compound, symmetry, system, expt., theory, remark, surface energy per unit area [J/m²]
RuNiGeSi, "P2₁, no. 4", "(001) slab, 9.4 Å film", -, PET-OMat-S (machine-learned potential), -, 1.50
NiPt, "R-3m, no. 166", "(11-20) slab, 9.4 Å film", -, MEAM (force field), -, 2.10
CsCl-type MnPd, -, "(110) slab, 4.3 Å film", -, SevenNet-0 (machine-learned potential), not the ground state, 1.23
4H-ZnS, P63mc, "(10-10) surface, 16.7 Å film", -, PBE, -, 0.52
IrAl3, Pm-3m, "(111) surface, 13.3 Å film", -, PBEsol, "doubtful: the k-mesh, or the interpolation on it, may be too coarse", 1.06
TaWN₂, "P3m1, no. 156", "(11-20) slab, 7.6 Å film", -, PET-OMAD-S (machine-learned potential), -, 1.49
Li₂AgPd, "Fm-3m, no. 225", "(110) slab, 8.4 Å film", -, PW91, doubtful: it includes the strain energy of another functional's geometry, 0.71
t-zirconium oxide, -, "(100) slab, 9.0 Å film", "ZrO2 (tetragonal, P42/nmc): mean surface energy 0.9 J/m² (nanostructure, surface enthalpy, nanocrystalline samples, area from XRD crystallite size, oxide melt solution calorimetry)", CHGNet 0.3.0 (machine-learned potential), -, 1.04
NaO₃Br, "P2₁3, no. 198", "(001) slab, 10.0 Å film", -, PBEsol, -, 0.19
ordered Sc₀.₅Al₀.₅N, "P3m1, no. 156", "(11-20) slab, 8.3 Å film", -, PET-OMAD-S (machine-learned potential), -, 1.52
Co₂AlSi₂, "P-3m1, no. 164", "(11-20) slab, 7.8 Å film", -, revPBE, doubtful: it includes the strain energy of another functional's geometry, 1.46
ordered Mg₀.₅Cd₀.₅Se, "P6₃mc, no. 186", "(10-10) slab, 7.5 Å film", -, PET-OMAD-S (machine-learned potential), -, 0.44
Fe₃Sn, "Fm-3m, no. 225", "(110) slab, 4.2 Å film", -, PBEsol, -, 1.65
α-tantalum hemicarbide, "P-3m1, no. 164", "(10-10) slab, 10.7 Å film", -, r2SCAN, -, 3.89
WMoGe₂Si₂, "Amm2, no. 38", "(010) slab, 4.6 Å film", -, PBE, -, 1.81
yttrium chromite (YCrO₃), "Pnma, no. 62", "(100) slab, 11.0 Å film", -, PBE+U, not the ground state; doubtful: it includes the strain energy of another functional's geometry, 1.63
Al₂NP, "P3m1, no. 156", "(11-20) slab, 12.2 Å film", -, r2SCAN+D4, doubtful: it includes the strain energy of another functional's geometry, 0.38
magnesium tin nitride (MgSnN₂), "P3m1, no. 156", "(11-20) slab, 5.1 Å film", -, LAK, doubtful: it includes the strain energy of another functional's geometry, 1.53
YTi₂Ga₄, "I4/mmm, no. 139", "(101) slab, 4.2 Å film", -, PET-OMAD-S (machine-learned potential), -, 1.42
B₂AlP₂As, "P3m1, no. 156", "(11-20) slab, 7.0 Å film", -, r2SCAN+D3(BJ), doubtful: it includes the strain energy of another functional's geometry, 1.18
MnP-type palladium monosilicide, "Pnma, no. 62", "(010) slab, 3.4 Å film", -, PBE, doubtful: it includes the strain energy of another functional's geometry, 1.35
In2SbAs, Cm, "(010) surface, 6.7 Å film", -, PET-MAD-S 1.6 (machine-learned potential), -, 0.54
zinc-blende gallium bismuthide, "F-43m, no. 216", "(110) slab, 6.7 Å film", -, r2SCAN, doubtful: it includes the strain energy of another functional's geometry, 0.42
zinc-blende cadmium(II) sulfide, -, "(110) slab, 12.6 Å film", -, rSCAN, doubtful: it includes the strain energy of another functional's geometry, 0.45